First-principles data

We ran r2SCAN on an In atom (bonded to 5 O; 3.77 Å from the defect) at interstitial H (charge +1; as a hydroxyl; nearest metals In at 2.5 Å, Ga at 2.6 Å, Ga at 2.7 Å, Zn at 2.7 Å and In at 3.0 Å) in amorphous InGaZnO4 (remark: such values missed their lab check, which had only other elements; a learned potential made the glass) and found that its C_Q(¹¹⁵In) is -260 MHz and its asymmetry parameter η of the electric field gradient tensor is 0.30.
We ran r2SCAN+rVV10 on non-defect In-O bond near the interface of a-In3GaZn2O8 covered by a-Al2O3 (3.3 Å into the amorphous In3GaZn2O8 from interface 2, total charge 0, reaction: among the atoms of In-O + HF, a step that breaks Zn-O and O-H and forms Zn-O, Zn-O and O-H) (remark: one path at one site in one model; a more direct path may be much lower; not checked against measurements) and found that its forward activation energy is 1.07 eV and its energy of the transition state relative to the final state is 1.41 eV.
We ran HSE06 on interstitial H in a stack of monoclinic ZrO2(010) sandwiched between TiN(001) electrodes (interface 1, 1.9 Å from the electrode's surface plane, 9.2×10¹³ /cm²) (remark: one site in one model; the defect moves or rebonds away from this site) and found that its number of electrons the electrode gains from the defect, from Bader analysis is -0.33 and its charge state of the H atom by Bader charge partitioning is -0.67 e.
When an Ir substitutional on Al (Ir(Al)) in wurtzite aluminum nitride (under the most favourable growth conditions for the dopant, Δμ_Ir = 0 eV and Δμ_Al = -2.23 eV relative to the elemental phases) is calculated with r2SCAN with HSE06 band edges (remark: an unsure finite-size correction; not checked against measurements), the E_form at the VBM (q = +3) is 1.77 eV, the E_form at the VBM (q = -3) is 18.36 eV and the E_form at the VBM (q = -4) is 23.91 eV.
We ran CCSD(T)//ωB97X-D3(BJ) on dissociative electron attachment to gas-phase SiHBr2I yielding H⁻ and SiBr2I (remark: not checked against measurements) and found that its Eth (thermochemical, 0 K) is 2.97 eV.
When gaseous CrBr2 (name: chromium dibromide) is calculated with binary-encounter-Bethe (BEB) theory on Hartree-Fock orbitals with an ωB97M-V threshold (remark: not checked against measurements; its ionization threshold is unsure; Hartree-Fock's electronic state may differ from DFT's), the Maxwell-averaged electron ionisation rate coefficient ⟨σv⟩ at Te = 2 eV is 3.5e-16 m³/s, the Maxwell-averaged electron ionisation rate coefficient ⟨σv⟩ at Te = 3 eV is 3e-15 m³/s, the Maxwell-averaged electron ionisation rate coefficient ⟨σv⟩ at Te = 5 eV is 1.9e-14 m³/s and the Maxwell-averaged electron ionisation rate coefficient ⟨σv⟩ at Te = 10 eV is 9.1e-14 m³/s.
We ran r2SCAN+rVV10 on germanium-doped wurtzite Al0.75Sc0.25N (12.5% of the cation sites) with 4.17% compensating cation vacancies (unstressed, disorder represented by a single Al28Sc12Ge6N48 quasirandom cell) and found that its ECN(N) is 3.6 and its mean N bond length is 1.919 Å.
When gaseous MnMe2 (name: dimethylmanganese) is calculated with binary-encounter-Bethe (BEB) theory on Hartree-Fock orbitals with an ωB97M-V threshold (remark: not checked against measurements; its ionization threshold is unsure; Hartree-Fock's electronic state may differ from DFT's), the total cross section for ionization by electron impact at 70 eV is 9.81 Å², the total cross section for ionization by electron impact at 100 eV is 9.53 Å², the total cross section for ionization by electron impact at 200 eV is 7.65 Å², the total cross section for ionization by electron impact at 500 eV is 4.60 Å² and the total cross section for ionization by electron impact at 1000 eV is 2.83 Å².
We ran r2SCAN+rVV10 on the etch step (*N)2(*NH)Si(OCH3) + HF(g) → (*N)2(*NH)SiF + CH3OH(g) (HF replacing OCH3) on β-Si3N4(0001) (NH2: 6.0 nm⁻², NH: 6.0 nm⁻²) (supercell cross-section 1.50 nm²) and found that its Si-F distance at the transition state (a bond that the reaction forms) is 2.23 Å, its O-H distance at the transition state (a bond that the reaction forms) is 1.05 Å, its fluorine–hydrogen separation in the transition state for the bond that breaks is 1.30 Å, its silicon–oxygen separation in the transition state for the bond that breaks is 1.95 Å and its lower bound on the wavenumber of the unstable (imaginary) mode at the TS is 285 cm^-1.
We ran PBEsol ΔSCF on r2SCAN+rVV10 geometries on a C atom (in CH3; bonded to 3 H, and to 2 Rh of the surface) of reacted AlMe2Cl (split into CH3AlCl (on Rh) and CH3 (on Rh)) on clean Rh(111) surface (surface concentration Γ = 1.01 nm⁻²) (remark: its lab check passed, but had no case like this; other products may be lower) and found that its C 1s core-level binding energy (CLBE, Fermi-level reference, aligned to one measured peak) is 283.90 eV.
When the N_O defect in a-Ga-Zn-O (Ga/Zn = 1/5) (O site whose first shell was Zn at 1.93, 1.95, 1.95 and 2.02 Å, electron chemical potential at the CBM, atomic chemical potentials set by ½N2 and ½O2) is calculated with HISS (remark: a learned potential made the glass; not checked against measurements, and a related check on crystals missed; a single hole may be bound too weakly; one site in one model), the energy required to form the defect in charge state 0 is 4.91 eV.
We ran HSE06 ΔSCF on r2SCAN geometries on an In atom (with a share of the trapped electrons; neighbours O at 2.10, 2.17, 2.24, 2.37 and 2.49 Å; nearest metal In at 3.07 Å; 1.82 Å from the defect) at an O vacancy holding one H (charge -1; as H on metal; the missing O was bonded to 2 In and 1 Zn; nearest metals In at 1.6 Å, In at 1.8 Å, Zn at 2.3 Å, In at 3.2 Å and In at 3.3 Å) in amorphous In-Zn mixed oxide with a molar In-to-Zn ratio of 1:1 (remark: not checked against measurements; a learned potential made the glass; the structure isn't a minimum in HSE06; it may ionize in a larger cell; metals trap two of the electrons, and in HSE06 such forms are almost never as stable as charge +1; without the cell's charged background, about 0.2 eV higher per unit of positive charge) and found that its In 3d XPS binding energy shift vs. the mean over In atoms in the defect-free film is -0.03 eV.